Calculated properties

orthorhombic Ca6Ga2Bi (#71) was studied in DFT-r2SCAN, where its n(Ga 4s) per atom summed over filled states equals 1.6, its DOS-weighted average of E − EF over occupied Ga 4s states equals -5.82 eV, its n(Ga 4p) per atom summed over filled states equals 3.4, its DOS-weighted average of E − EF over occupied Ga 4p states equals -1.30 eV, its n(Bi 6s) per atom summed over filled states equals 1.9 and its DOS-weighted average of E − EF over occupied Bi 6s states equals -11.05 eV.
Within r²SCAN+rVV10, C6H5F (P43212) is found to have a conduction-band effective mass parallel to the ab plane of 2.4 mₑ.